{"compound": "reactant complex of the gas-phase ligand exchange Sb(N(CH3)2)3 + Al(CH3)3 → Sb(N(CH3)2)2(CH3) + Al(N(CH3)2)(CH3)2", "system": "singlet state", "method": "r2SCAN-D4//ωB97X-D3(BJ)", "remark": "not checked against measurements", "enthalpy change from the free reactants at 298 K [kJ/mol]": -104.8}
{"compound": "wurtzite gallium nitride", "system": "(Cd(Ga) + Mn(Ga)) complex, charge -1, spin 2, about Cs symmetry, nucleus: N with 1 Mn at 1.87 Å, 2 Ga at 1.90 Å and 1 Cd at 2.22 Å, 1.87 Å from the atom with the most spin", "method": "hybrid DFT (HSE06)", "isotropic hyperfine parameter A_iso of ¹⁴N [MHz]": -1.62, "dipolar hyperfine coupling T of ¹⁴N (A∥ = A_iso + 2T) [MHz]": -1.96, "Voronoi spin population of the atom [electrons]": -0.057, "site-projected net spin of s character (PAW sphere) [electrons]": -0.004, "N_p↑ − N_p↓ in the atom's PAW sphere [electrons]": -0.063}